Computed values

low-density non-crystalline InGaZnO<sub>4</sub> (mass density 4.75 g/cm³), Zn atom (bonded to 4 O; 3.59 Å from the defect) at interstitial H (charge -1; as H on metal; nearest metals In at 1.7 Å, In at 3.0 Å, Ga at 3.2 Å, In at 3.3 Å and Zn at 3.6 Å) by HSE06 on r2SCAN geometries (remark: such values missed their lab check; a learned potential made the glass; usually not the lowest form at this charge) → QCC C_Q for Zn-67 -17.3 MHz